{"formula": "Hf at the (11-21)[1-100] symmetric tilt grain boundary in hcp Ru", "case": "one solute atom per 0.84 nm²", "xc": "RPBE", "remark": "only its sign in r2SCAN was checked against measurements", "change in ideal work of separation per segregant atom, Rice-Wang thermodynamic model, segregant at its most favourable site on either fracture surface (negative if embrittling) [eV]": -0.84}
{"formula": "α-quartz O2Si", "sg": "P3221", "case": "Li–Sn complex (Li_i–Sn_Si), energetically preferred configuration in each charge state", "xc": "r2SCAN", "remark": "the supercell may bias an open shell's anisotropy; not checked against measurements", "formation energy sensitivity to equibiaxial tensile strain in the (001) plane for the defect with charge 0, ∂E_form/∂ε [meV/%]": -151, "strain sensitivity of the defect formation energy under [100] uniaxial tensile stress, signed minimum over orientations (q = 0) [meV/%]": -96, "dE_f/dε for uniaxial stress ∥ [100] (ε > 0 in tension, q = 0, max. over orientations) [meV/%]": -28}